First-principles data

With r2SCAN meta-GGA, we obtain for an O atom (bonded to 1 In, 2 Ga and 1 Zn; 3.41 Å from the defect) at interstitial H (charge -1; as a hydroxyl; nearest metals Zn at 2.5 Å, Zn at 2.6 Å, In at 2.6 Å, In at 2.8 Å and Ga at 2.9 Å) in non-crystalline InGaZnO4 (remark: such values missed their lab check; a learned potential made the glass; metals trap two of the electrons, and in HSE06 such forms are almost never as stable as charge +1; includes a lasting rearrangement of the glass) a quadrupole coupling C_Q of ¹⁷O of 2.29 MHz and a field-gradient asymmetry η of 0.42.